Calculated properties

Within optB88-vdW//r2SCAN+rVV10, the reaction Ru(EtCp)2 → C14H17Ru* + H* (by C-H scission; Ru(EtCp)2 = bis(ethylcyclopentadienyl)ruthenium) at a full inhibitor layer of trichloro(propyl)silane (bound by Si(nPr)Cl3 → SiC3H7Cl* + 2 Cl*; 1.3 per nm²) on bare Ru(0001) surface (A = 1.57 nm² per cell) (remark: not checked against measurements; the inhibitors move aside, over an unknown barrier) is found to have a ΔE, separated reactants → adsorbed products of -2.21 eV. the surface reaction PO(ads) → O(ads) + P(ads) on Mo(321) was studied in r2SCAN+rVV10//rev-vdW-DF2 (remark: not checked against measurements), where its energy of reaction with all species adsorbed separately equals -1.58 eV.